First-principles data

Al$_{0.25}$Ga$_{0.75}$N capped with Si$_{3}$N$_{4}$ on its polar surfaces, N atom (bonded to 3 Ga at 1.86 to 1.87 Å; 5.6 Å from the defect's centre; 0.8 Å into the Al0.25Ga0.75N from the interface at the N face (000-1) of Al0.25Ga0.75N) at an N vacancy (charge -1; 1.4 Å into the amorphous Si3N4 from the interface at the N face (000-1) of Al0.25Ga0.75N) in a stack / r²SCAN ΔSCF on HSE06 geometries (remark: atoms' shifts narrowly missed their lab check; one small model of the interface; not converged with the cell's size) / core-level N 1s binding-energy shift (relative to the same atom without the defect) -0.39 eV
($\bar{1}$11)-oriented monoclinic ZrO$_{2}$ after surface hydroxylation (4.5 × 10¹⁴ OH/cm² in bridging sites), N atom (bonded to H and 2 Si, and to Zr of the surface; donating an H bond to O) of intact adsorbed SiMe3(NHSiMe3), surface coverage 0.75 nm⁻² / PBEsol ΔSCF on r²SCAN+rVV10 geometries (remark: not checked against measurements; a bond of the surface opens) / core-level N 1s binding-energy shift (relative to N bonded to H and 2 Si in gaseous SiMe3(NHSiMe3)) -0.40 eV
Al$_{2}$O$_{3}$/Al$_{0.25}$Ga$_{0.75}$N(0001) interface, N atom (bonded to 1 Al at 1.91 Å and 3 Ga at 1.95 to 2.11 Å; 3.1 Å from the defect's centre; 6.2 Å into the Al0.25Ga0.75N from the interface at the N face (000-1) of Al0.25Ga0.75N) at an N vacancy (charge -1; 6.1 Å into the Al0.25Ga0.75N from the interface at the N face (000-1) of Al0.25Ga0.75N) in a stack / r²SCAN ΔSCF on HSE06 geometries (remark: atoms' shifts narrowly missed their lab check; one small model of the interface; the glass has partly ordered) / core-level N 1s binding-energy shift (relative to the same atom without the defect) -0.46 eV
dried amorphous SiO2, with strained, exposed Si and 1.4 free OH per nm², N atom (bonded to 2 H and C, and to Si of the surface) of intact adsorbed aniline, coverage 0.69 per nm² / HSE06 ΔSCF on r²SCAN+rVV10 geometries (remark: not checked against measurements; one small patch, and a learned potential made the glass; the surface is metastable, as it has a lower form) / core-level N 1s binding-energy shift (relative to N bonded to 2 H and C in gaseous aniline) 2.42 eV